{"formula": "anti-Ruddlesden–Popper Ca4As2O", "sg": "I4/mmm", "case": "(103) surface", "xc": "r2SCAN+rVV10", "surface formation energy [J m-2]": 1.07}